Calculated properties

Q: What does DFT (PBE) give for zinc blende GaN (F-43m, no. 216) (+0.8% uniaxial strain along [001])?
A: The lowest Γ-point phonon frequency excluding acoustic modes (imaginary reported as negative) is 510.3 cm⁻¹.

Q: What does PET-OMat-S+D3(BJ) (machine-learned potential) give for CrSi2 (P6422, no. 181) (at 4.5 GPa)?
A: The lowest Γ-point phonon frequency excluding acoustic modes (imaginary reported as negative) is 219.8 cm⁻¹.

Task: estimate the SevenNet-0 (machine-learned potential) result for Sr2TiNbO6 (P4/mmm, no. 123).
Answer: lowest Γ-point phonon frequency excluding acoustic modes (imaginary reported as negative) 77.77 cm⁻¹

Task: estimate the MACE-MPA-0 (machine-learned potential) result for CdSiCTe (P3m1, no. 156).
Answer: lowest Γ-point phonon frequency excluding acoustic modes (imaginary reported as negative) 50.14 cm⁻¹